Computed values

the reaction IrCl(CO)3(g) + 1/2 SiH(CH3)3(g) → Ir(s) + 1/2 SiCl(CH3)3(g) + 3 CO(g) + 1/2 HCl(g); CCSD(T) with measured sublimation enthalpies; reaction enthalpy at 298 K: 0.77 eV